Computed values

Task: estimate the PBEsol result for the band of the antisymmetric N-H stretch of NH2 bonded to Hf and Si (one mode per cell) at the reacting site after the step N-H* + HfCl4 → N-HfCl3* + HCl on NH2/H-terminated Si(100)-(2×1) (one of each per dimer, all NH2 on the same side of the dimer row) (1.2 nm² cell) (remark: not checked against measurements; the product may have lower forms).
Answer: infrared intensity I⊥ (per cell, field perpendicular to the surface plane) 0.6 km/mol

Task: estimate the ωB97M-V/SMD//B3LYP-D4 result for Si–N bond cleavage by F⁻ in the silicon nitride cluster model Si(NH2)3-N(SiH3)2 in aqueous solution (3 further explicit waters, etchant at 1 mol/L, associative path) (remark: this method missed its lab check).
Answer: electronic energy ΔE of the prereaction complex referenced to the free reactants -37.4 kJ/mol, electronic energy change from the separated reactants to the first transition state (forming the Si-F bond) -20.2 kJ/mol, electronic energy of the intermediate adduct with respect to the isolated reactants -38.6 kJ/mol, electronic energy change from the isolated reactants to transition state 2 (Si-N bond dissociation) 14.7 kJ/mol and electronic energy of the post-reaction complex with respect to the separated reactants -60.5 kJ/mol

Q: What does ωB97X-D3(BJ) give for the gas-phase silylation Ru(acac)2(CO)2 + Si2H6 → Ru(SiH3)(acac)(CO)2 + SiH3OC(CH3)(CHC(CH3)(O)) (acac: acetylacetonate)?
A: The entropy change from separated reactants to the transition state on the singlet potential energy surface at 298 K and 1 bar is -190.3 J/(mol K) and the change in zero-point energy on going from the free reactants to the singlet transition state is 9.0 kJ/mol.

Q: What does ωB97X-D3(BJ) give for gaseous AsCl2(OEt)⁺ (doublet, cation of: dichloro(ethoxy)arsine) (remark: the ion is at best metastable)?
A: The zero-point energy EZP is 2.014 eV.

Q: What does LDA give for monoclinic (P21/c) HfO2 with La on 6.25% of the cation sites and compensating vacancies on 1.56% of the O sites (clamped to the polar phase's (001) plane at -1% biaxial strain, in its own lowest orientation, one quasi-random Hf30La2O63 cell) (remark: not checked against measurements)?
A: The one third of the trace of the static dielectric tensor at fixed strain is 17.7, the clamped static out-of-plane κ for the long axis along the film normal and the 2-fold axis in the film plane is 15.2, the mean optical dielectric constant is 5.02, the lowest principal low-frequency permittivity at constant strain, electronic plus ionic is 14.9, the middle principal static relative permittivity at fixed strain is 18.6 and the highest principal static k value at fixed strain is 19.5.

Q: What does r2SCAN give for Mn(Al) in θ-CuAl2 (space group No. 140) (remark: not checked against measurements)?
A: The lowest eigenvalue of the elastic dipole tensor (positive for lattice expansion) is -2.0 eV, the middle principal value of the elastic dipole tensor Pij (positive = expands the crystal) is -1.3 eV and the maximum eigenvalue of the elastic dipole tensor Pij (positive = expansive) is 0.9 eV.

Q: What does r2SCAN with spin–orbit coupling give for Sc5Re2C7 (space group Cmmm) (r2SCAN structure, axes c < a < b)?
A: The ballistic-limit conductance per cross-sectional area, current crossing the (111) plane is 0.285 ×10¹⁵ S/m².

Q: What does ωB97M-V//r2SCAN+rVV10 give for the etch step *HfF4 + HF(g) → *HfF4-F + H (on 1 O) (HF splitting its H-F bond) on am-HfO2 with 6.7 F per nm² of surface (at a site where one Hf atom starts bonded to O at 1.96, O at 2.03, O at 2.03, F at 2.16, F at 2.18, F at 2.25, F at 2.43 Å, 1.19 nm² cell) (remark: not checked against measurements; one patch of a glass that a learned potential made; one site of one small amorphous model; other bonds change too; the product isn't quite the equation's; the surface is metastable, as it has a lower form)?
A: The product energy with respect to the separated reactants is -0.96 eV.

Task: estimate the scalar-relativistic r2SCAN result for an isolated pair of neutral Ar and Sn atoms (lowest electronic state found).
Answer: relative energy E_rel of the second-lowest vs. the lowest electronic configuration found at 0.45 Å 0.64 eV, relative energy E_rel of the second-lowest vs. the lowest electronic configuration found at 0.5 Å 0.59 eV, relative energy E_rel of the second-lowest vs. the lowest electronic configuration found at 0.6 Å 0.03 eV, relative energy E_rel of the second-lowest vs. the lowest electronic configuration found at 0.7 Å 0.93 eV, relative energy E_rel of the second-lowest vs. the lowest electronic configuration found at 2.8 Å 0.76 eV and relative energy E_rel of the second-lowest vs. the lowest electronic configuration found at 3 Å 0.50 eV

Task: estimate the PBE0-D3(BJ) result for the gas-phase reaction [AgI]2 → 2 AgI (remark: not checked against measurements).
Answer: enthalpy of dissociation at 298 K 189.6 kJ/mol and reaction entropy at 298 K and 1 bar 144 J/(mol K)

Task: estimate the PBEsol on r2SCAN geometries result for Ti diffusion by exchange with a vacancy in Ru (space group No. 194) (on Ru's site, paired with a vacancy of Ru) (remark: the same calculation in r2SCAN missed its lab check on differences between solutes).
Answer: activation energy for diffusion including vacancy formation, thermal equilibrium vacancies 5.29 eV and activation energy of diffusion at a fixed vacancy concentration 2.24 eV

Task: estimate the HISS result for fluorine interstitial defect in amorphous In-Ga-Zn oxide of metal composition In:Ga:Zn = 2:2:1 (at a site where it rests at charge -1 as a fluoride ion, with F bonded to In at 2.13 Å, In at 2.16 Å, Fermi level at the conduction band minimum, against ½F2) (remark: a learned potential made the glass; not checked against measurements; one site in one model).
Answer: energy of formation for charge state -1 -3.51 eV

Q: What does PBE0-D3(BJ)//ωB97X-D3(BJ) give for the gas-phase dissociative ionization e⁻ + NHSiMe3 → SiMe3⁺ + NH + 2 e⁻ (parent molecule: trimethylsilylaminyl radical) (remark: not checked against measurements)?
A: The thermodynamic energy threshold E_thr at 0 K is 10.06 eV.

Q: What does PBE0-D3(BJ)/SMD//B3LYP-D4 give for the attack of aqueous NH3 on SiH(SiH3)2–H (molecular model of Si) with Si–H bond rupture (3 further explicit waters, etchant at 1 mol/L, direct path with no adduct) (remark: this method missed its lab check; no saddle was found, so a constrained structure stands in for it)?
A: The ΔG‡ of the first step (concerted Si–N formation and Si–H cleavage) measured from the separated reactants at 25 °C is 155.5 kJ/mol.

Task: estimate the LAK on r2SCAN geometries result for Sn-substituted SiGe (F-43m, Ge-site dopant fraction 6.25%, dopant concentration 1.5×10²¹ cm⁻³) (ordered alloy, periodic array of neutral dopants, at the undoped r2SCAN lattice, no spin-orbit coupling) (remark: not checked against measurements).
Answer: cell volume times rms matrix element of the dopant potential between conduction states separated by 1.13 Å⁻¹ and lying 0.07 eV from the band edge 16 eV Å³

Task: estimate the ωB97X-D3(BJ) result for gaseous AlEt⁺ (doublet, cation of: ethylaluminium).
Answer: zero-point energy EZP 1.733 eV, lowest harmonic frequency 175 cm-1 and highest ν_harm 3160 cm-1

Q: What does r2SCAN ΔSCF on r2SCAN+rVV10 geometries give for a surface W atom (bonded to 10 W, and to C of the adsorbate; level with the adsorbate-free surface's top heavy atom; one of 2 alike) beside intact adsorbed benzene on adsorbate-free W(110) (coverage 0.88 per nm²) (remark: its lab check passed, but had no case like this)?
A: The W 4f7/2 XPS peak position on a Fermi-referenced binding-energy scale calibrated with one measured line is 31.16 eV, the W 4f7/2 binding energy shift relative to the substrate peak is -0.23 eV, the initial-state component of the W 4f7/2 binding energy shift with respect to the substrate line is -0.13 eV and the final-state (screening) contribution to the W 4f7/2 binding energy shift from the substrate line is -0.10 eV.

Q: What does LAK on r2SCAN geometries give for a Zn atom (bonded to 3 O and 1 H; to 4 O without the defect; 1.75 Å from the defect) at an O vacancy holding one H (charge -1; as H on metal; the missing O was bonded to 1 In and 3 Zn; nearest metals Zn at 1.7 Å, Zn at 1.9 Å, Zn at 2.6 Å, In at 3.1 Å and Ga at 3.3 Å) in amorphous form of InGaZnO4 (remark: such values missed their lab check; a learned potential made the glass; metals trap two of the electrons, and in HSE06 such forms are almost never as stable as charge +1)?
A: The ⁶⁷Zn quadrupole coupling constant (C_Q) is 24.1 MHz.

Q: What does LAK + Boltzmann transport with a constant mean free path give for LuHCl (space group No. 166) (r2SCAN structure) (remark: not checked against measurements; without dispersion, so weakly bound layers or chains may lie too far apart)?
A: The transverse orbital magnetoresistance Δρ/ρ at Bλ = 100 T nm (averaged over three axes) is 0.97 %, the transverse orbital magnetoresistance Δρ/ρ at Bλ = 1000 T nm (averaged over three axes) is 65 %, the longitudinal orbital MR (three-axis average, field × mean free path = 100 T nm) is 0.12 % and the longitudinal orbital MR (three-axis average, field × mean free path = 1000 T nm) is 2.1 %.

Task: estimate the ωB97M-V//ωB97X-D3(BJ) result for the gas-phase ion-pair dissociation e⁻ + MgBr2 → MgBr⁺ + Br⁻ + e⁻ (remark: not checked against measurements).
Answer: thermodynamic energy threshold E_thr at 0 K 8.39 eV

Q: What does optB88-vdW//r2SCAN+rVV10 give for a full inhibitor layer of trimethoxy(propyl)silane (bound by Si(nPr)(OMe)3 + H* → SiC5H13O2* + CH4O) on O-covered TiN(111) (1 ML O in the sites the next N layer would occupy), 1/3 of the O carrying H (1.62 nm² cell, 1.8 molecules per nm²) (remark: r2SCAN+rVV10 missed its lab check on layers' densities and losses)?
A: The mean ΔE_rxn per molecule is -1.00 eV and the ΔE for re-adding the most weakly bound molecule to the layer is -0.93 eV.

Q: What does harmonic transition-state theory on optB88-vdW//rev-vdW-DF2 give for the reaction Cu(dmap)* → Cu* + dmap* on Cu(111) (dmap: 1-dimethylamino-2-propoxide) (remark: the same calculation in rev-vdW-DF2 missed its lab check on barriers)?
A: The lg(k_fwd/s⁻¹) at 200 °C is 7.3, the lg(k_fwd/s⁻¹) at 300 °C is 8.2, the lg(k_fwd/s⁻¹) at 400 °C is 8.9 and the log10 of the reverse rate coefficient in s⁻¹ per surface site at 300 °C, for unit coverages of the reacting species is 10.7.

Q: What does r2SCAN+rVV10 give for the etch step *Ga + *OH + HBr(g) → *Ga-Br + H2O(g) (HBr turning OH into H2O) on GaN(10-10) surface with one OH on every surface Ga atom and one H on every surface N atom (0.99 nm² cell)?
A: The change in zero-point energy from isolated reactants to isolated products is 0.06 eV.

Q: What does ωB97M-V//r2SCAN+rVV10 give for NO adsorbed on hydroxylated wurtzite ZnO(10-10), with 3.0 terminal OH, 3.0 bridging OH and 3.0 H2O per nm² (coverage 0.75 per nm², intact) (remark: not checked against measurements)?
A: The E_ads (negative for stable adsorption) is -0.19 eV.

Q: What does harmonic transition-state theory on optB88-vdW//rev-vdW-DF2 give for the surface reaction SiI3N(C(CH3)(NCH3))(CH3)(ads) → Me-amd(ads) + SiI3(ads) on CoSi2(111) (Si termination) (Me-amd: N,N'-dimethylacetamidinate) (remark: the same calculation in rev-vdW-DF2 missed its lab check on barriers; a lower, chelated state may have been missed; only an estimate, as no saddle converged)?
A: The lg(k_fwd/s⁻¹) at 200 °C is 6.8, the lg(k_fwd/s⁻¹) at 300 °C is 7.8 and the lg(k_fwd/s⁻¹) at 400 °C is 8.5.

Task: estimate the ωB97X-D3(BJ) result for the MoF4···SiH3F product complex formed by gas-phase abstraction from MoF5 by SiH3 (triplet).
Answer: distance between the Mo and F atoms whose bond is broken in the reaction 2.29 Å, bond order (Mayer) of the Mo–F bond broken on going from reactants to products 0.18, Si-F bond distance (bond that forms during the reaction) 1.65 Å and bond order (Mayer) of the Si–F bond formed on going from reactants to products 0.84

Task: estimate the r2SCAN+rVV10 result for polar orthorhombic (Pca21) ZrO2 with Ge on 9.38% of the cation sites (stress-free, one quasi-random Zr29Ge3O64 cell, single domain, axis 1 the long one and 3 along the polarization as counted from fluorite) (remark: not checked against measurements; the polar phase is strongly distorted).
Answer: elastic constant C44 67 GPa, elastic constant C55 37 GPa and elastic constant C66 88 GPa

Q: What does harmonic transition-state theory on optB88-vdW//rev-vdW-DF2 give for the dissociation of adsorbed cyclo[CH2CH2CHCHCH] into adsorbed CpH and H on the Hf/N-terminated HfN(100) surface (remark: the same calculation in rev-vdW-DF2 missed its lab check on barriers; the program warned about an electronic state)?
A: The lg(k_fwd/s⁻¹) at 200 °C is 2.9, the lg(k_fwd/s⁻¹) at 300 °C is 4.8, the lg(k_fwd/s⁻¹) at 400 °C is 6.1 and the log10 of the reverse rate coefficient in s⁻¹ per surface site at 300 °C, for unit coverages of the reacting species is 2.6.

Q: What does CCSD(T)//ωB97X-D3(BJ) give for the gas-phase EI fragmentation GeCl2I + e⁻ → [GeClI]⁺ + Cl + 2e⁻ (remark: not checked against measurements)?
A: The thermodynamic energy threshold E_thr at 0 K is 11.48 eV.

Q: What does r2SCAN give for Li2Ga (space group No. 63) (r2SCAN structure, axes c < a < b)?
A: The ballistic-limit conductance per cross-sectional area, current crossing the (001) plane is 0.560 ×10¹⁵ S/m², the ballistic-limit conductance per cross-sectional area, current crossing the (100) plane is 0.457 ×10¹⁵ S/m², the ballistic-limit conductance per cross-sectional area, current crossing the (010) plane is 0.353 ×10¹⁵ S/m², the ballistic-limit conductance per cross-sectional area, current crossing the (110) plane is 0.451 ×10¹⁵ S/m², the ballistic-limit conductance per cross-sectional area, current crossing the (101) plane is 0.499 ×10¹⁵ S/m² and the ballistic-limit conductance per cross-sectional area, current crossing the (011) plane is 0.566 ×10¹⁵ S/m².

Q: What does HSE06 band edges on the r2SCAN+rVV10 line-up give for a (001)-oriented SrVO3/P4mm-BaTiO3/SrVO3 heterostructure with VO2-terminated electrodes under short-circuit boundary conditions (17 cation planes thick, ending in BaO, cubic perovskite SrVO3 strained to fit the film, abrupt single-domain model) (remark: this method missed its lab check; carriers spilled into the film in r2SCAN+rVV10, so barriers and fields reflect a pinned band edge, not the interface)?
A: The n-type SBH (polarization away from the interface) is 0.87 eV, the EC − EF at the interface that the polarisation points towards is 0.25 eV, the hole barrier height for polarization directed away from the interface is 2.45 eV and the Φp (P pointing toward the interface) is 3.07 eV.

Q: What does HSE06 give for As(B) in c-BN (charge +1, 1 unpaired electron) (remark: from a small supercell, whose images affect the defect strongly)?
A: The As self-force constant along the softest principal axis is 34.2 eV/Å², the on-site force constant of As along the intermediate principal axis is 49.7 eV/Å² and the maximum principal value of the onsite force-constant tensor Φii of the arsenic atom is 49.7 eV/Å².